Task: estimate the transition-state theory on optB88-vdW//r2SCAN+rVV10 result for the reaction [C4H10O2Si]H* + HfCl4 → [C4H10O2Si]HfCl3* + HCl at a full inhibitor layer of butyltrihydroxysilane (bound by Si(nBu)(OH)3 + H* → SiC4H11O2* + H2O; 2.8 per nm²), less one molecule per cell, on amorphous SiO₂ with 4.1 OH per 100 Å² of surface (1.45 nm² cell, gas at 10 Pa) (remark: not checked against measurements; one patch of a glass that a learned potential made; the slab has a lower form; with estimated vibrations).
Answer: log10 of the rate constant from the adsorbed state in s⁻¹ at 250 °C 7.0